Simulation summary

WC predicts that the neutral point defect Li_{i} in RbGeSbBr6 [#149] (27 atoms/cell) (remark: doubtful: the cell's symmetry or starting geometry may have kept it from a lower structure) has a largest spin moment on one atom of 0.545 μB.
DFT-PBEsol gives the point defect Pt_{Rh} in Rh2In9 [#14] (1-in-8 replacement) a substitution energy of 0.0 eV.
DFT (r2SCAN) gives TiAl3N4 [#139] a density of states within about 0.4 eV of the Fermi level of 0.272 states/eV per atom.
DFT (r2SCAN) predicts that the (100) face of CoZnSn [#40] (t_film = 10.3 Å) has a computed band gap of 0.0 eV.